amorphous InGaZnO4, O atom (bonded to 2 In and 1 Zn; 3.86 Å from the defect) at interstitial H (charge -1; as a hydroxyl; nearest metals Zn at 2.5 Å, Zn at 2.6 Å, In at 2.6 Å, In at 2.8 Å and Ga at 2.9 Å) | HSE06 on r2SCAN geometries (remark: such values missed their lab check; a learned potential made the glass; metals trap two of the electrons, and in HSE06 such forms are almost never as stable as charge +1; includes a lasting rearrangement of the glass; the sign means little, as η is near 1) | quadrupole coupling C_Q of ¹⁷O 5.09 MHz